DFT results

Q: What does r2SCAN on HSE06 geometries give for the point defect C_i in 3C-SiC (3C phase, 0 charge state, spin-1 state, near-D2d geometry)?
A: The total net spin on carbon atoms is 1.66 electrons and the total net spin on silicon atoms is 0.34 electrons.